Computed values

When Pt3PdTi4 (space group Fmm2) is calculated with EAM (force field), the isotropic shear modulus μ (Hill approximation) is 35.76 GPa, the Hill-averaged Young's modulus is 99.74 GPa, the highest Gamma-point phonon wavenumber of the calculated cell is 283.3 cm-1, the mixing energy relative to TiPt and TiPd in the Pmma structure is 9.623 meV/atom, the Poisson's ratio (Voigt–Reuss–Hill average) is 0.395 and the longitudinal acoustic velocity (polycrystalline average) is 4.272 km s⁻¹.

When Fe substituting for Rh (next to 6 Rh and 6 Ru) in Ru4Rh3Ni (space group P-6m2) (8.33% Fe) is calculated with r2SCAN, the electronic density of states near the Fermi level (within about 0.4 eV) is 1.071 states/eV per atom, the spin polarization near the Fermi level is -7.68 % and the maximum atom-resolved spin moment is 3.072 μ_B.

We ran LDA on Co3Mo3Nb (space group P-6m2) and found that its electronic density of states near the Fermi level (within about 0.4 eV) is 1.088 states/eV per atom.

When a neutral Se vacancy (next to 1 Nb and 2 Ta) in WNb2TaSe8 (space group Pmm2) (24-atom supercell, elemental reference states) is calculated with vdW-DF-cx (remark: doubtful: it includes the strain energy of another functional's geometry), the E_f is 2.55 eV.

When a (11-20) slab of Ti2NAs (space group R3m) (t_film = 6.3 Å) is calculated with r2SCAN, the work function Φ is 4.17 eV.

When a neutral S vacancy (site 1 of 4) in TaMo2VS8 (space group P-6m2) (36-atom supercell, elemental reference states) is calculated with rVV10, the E_f is 3.03 eV.

We ran r2SCAN on the (101) surface of Ta4IrCo (space group P4/mcc) (7.8 Å film) and found that its electronic density of states near the Fermi level (within about 0.2 eV) is 0.924 states/eV per atom.

We ran mTASK on δ-Al3Ni2 (space group P-3m1) and found that its electronic density of states near the Fermi level (within about 0.2 eV) is 0.214 states/eV per atom.